crystal	space group	measured	method	result
Cl$_{5}$Cs$_{2}$FNb	I4mm	-	r2SCAN+rVV10 shifted to the HSE06 gap	ordinary-ray index of refraction at a wavelength of 589 nm 1.80; RI at 589 nm (along c) 1.77
InO$_{12}$P$_{2}$STa	Cc	-	r2SCAN shifted to the HSE06 gap	refractive index at 589 nm for light polarized along b 1.68; refractive index at 17° from [001] at a wavelength of 589 nm 1.68; index of refraction at 589 nm along a principal axis tilted 48° from a 1.71
thorium diselenide	Pnma	-	r2SCAN+rVV10 shifted to the HSE06 gap	refractive index n$_{a}$ at 589 nm 3.47; refractive index at 589 nm for light polarized along b 3.55; RI at 589 nm (along c) 3.49
thallium cerium bismuth selenide (Tl$_{3}$Ce$_{2}$BiSe$_{6}$)	C2/m	-	r2SCAN+rVV10 shifted to the HSE06 gap	refractive index at 589 nm for light polarized along b 2.90; index of refraction at 589 nm along a principal axis tilted 28° from a 2.90; refractive index at 10° from [001] at a wavelength of 589 nm 2.93
Cs$_{2}$O$_{3}$S	P-3m1	-	r2SCAN shifted to the HSE06 gap	ordinary-ray index of refraction at a wavelength of 589 nm 1.68; RI at 589 nm (along c) 1.63
strontium bismuth zirconium oxide (SrBi$_{2}$ZrO$_{6}$)	R3	-	r2SCAN shifted to the HSE06 gap	ordinary-ray index of refraction at a wavelength of 589 nm 2.32; RI at 589 nm (along c) 2.26
Rb$_{2}$SSe$_{2}$V	C2/m	-	r2SCAN+rVV10 shifted to the HSE06 gap	refractive index at 589 nm for light polarized along b 2.06; index of refraction at 589 nm along a principal axis tilted 8° from a 2.40; refractive index n for 589 nm light polarised almost normal to the a–b plane 2.58
C26H42Cl4N4O	P1	-	r2SCAN+rVV10 shifted to the HSE06 gap	refractive index at 38° from [001] at a wavelength of 589 nm 1.63; index of refraction at 589 nm along a principal axis tilted 16° from a 1.76; refractive index at 589 nm for light polarized at 26° to b 1.77
thallium lead telluride (Tl$_{2}$PbTe$_{2}$)	R-3m	-	r2SCAN+rVV10 shifted to the HSE06 gap	ordinary-ray index of refraction at a wavelength of 589 nm 7.46; RI at 589 nm (along c) 6.92
cesium plutonium fluoride (Cs$_{4}$PuF$_{7}$)	C2/m	-	r2SCAN shifted to the HSE06 gap	refractive index at 589 nm for light polarized along b 1.47; refractive index n for 589 nm light polarised almost normal to the a–b plane 1.48; index of refraction at 589 nm along a principal axis tilted 8° from a 1.49
Na4Sc3TcO8	R-3m	-	r2SCAN shifted to the HSE06 gap	ordinary-ray index of refraction at a wavelength of 589 nm 2.65; RI at 589 nm (along c) 1.95
C$_{26}$H$_{34}$N$_{2}$O$_{4}$	P-1	-	r2SCAN+rVV10 shifted to the HSE06 gap	refractive index at 56° from [001] at a wavelength of 589 nm 1.60; index of refraction at 589 nm along a principal axis tilted 19° from a 2.00; refractive index at 589 nm for light polarized at 32° to b 2.28
iron chromium titanium oxide (FeCr$_{2}$TiO$_{6}$)	P1	-	r2SCAN+U shifted to the HSE06 gap	refractive index at 25° from [001] at a wavelength of 589 nm 2.46; refractive index at 589 nm for light polarized at 36° to b 2.52; index of refraction at 589 nm along a principal axis tilted 35° from a 2.66
bismuth iridium fluoride (BiIrF$_{8}$)	P2$_{1}$/m	-	r2SCAN+rVV10 shifted to the HSE06 gap	refractive index at 20° from [001] at a wavelength of 589 nm 1.79; index of refraction at 589 nm along a principal axis tilted 37° from a 1.82; refractive index at 589 nm for light polarized along b 1.90
AsGd$_{2}$O$_{2}$SbZn$_{2}$	P4mm	-	r2SCAN shifted to the HSE06 gap	ordinary-ray index of refraction at a wavelength of 589 nm 3.90; RI at 589 nm (along c) 3.59
cesium lithium iron oxide (Cs$_{3}$LiFeO$_{4}$)	Cc	-	r2SCAN+U shifted to the HSE06 gap	refractive index at 589 nm for light polarized along b 1.87; refractive index at 14° from [001] at a wavelength of 589 nm 1.93; index of refraction at 589 nm along a principal axis tilted 31° from a 2.03
mimetite (As$_{3}$ClO$_{12}$Pb$_{5}$)	-	refractive index = 2.147 (apatite, at 589 nm, in the basal plane), refractive index = 2.13 (mimetite, at 589 nm, along c)	r2SCAN shifted to the HSE06 gap	ordinary-ray index of refraction at a wavelength of 589 nm 2.12; RI at 589 nm (along c) 2.13
K3CuTe2	R-3c	-	r2SCAN+rVV10 shifted to the HSE06 gap	ordinary-ray index of refraction at a wavelength of 589 nm 1.98; RI at 589 nm (along c) 2.30
Sr2AlSiP	P21/m	-	r2SCAN+rVV10 shifted to the HSE06 gap	refractive index at 589 nm for light polarized along b 3.02; refractive index n for 589 nm light polarised almost normal to the a–b plane 3.38; index of refraction at 589 nm along a principal axis tilted 6° from a 3.81
S$_{5}$SeY$_{4}$	Immm	-	r2SCAN+rVV10 shifted to the HSE06 gap	refractive index n$_{a}$ at 589 nm 2.60; refractive index at 589 nm for light polarized along b 2.72; RI at 589 nm (along c) 2.59
gadolinium aluminate	R-3c	-	r2SCAN shifted to the HSE06 gap	ordinary-ray index of refraction at a wavelength of 589 nm 1.97; RI at 589 nm (along c) 1.93
CsNa<sub>2</sub>TeCl	#63	-	r2SCAN+rVV10 shifted to the HSE06 gap	refractive index n$_{a}$ at 589 nm 2.00; refractive index at 589 nm for light polarized along b 1.93; RI at 589 nm (along c) 2.02
K₄La₃PrS₈	R3̄m	-	r2SCAN+rVV10 shifted to the HSE06 gap	ordinary-ray index of refraction at a wavelength of 589 nm 2.30; RI at 589 nm (along c) 2.15
Li$_{2}$Ni$_{3}$O$_{8}$Te	C2/m	-	r2SCAN+U shifted to the HSE06 gap	refractive index at 47° from [001] at a wavelength of 589 nm 2.21; refractive index at 589 nm for light polarized along b 2.64; index of refraction at 589 nm along a principal axis tilted 12° from a 2.84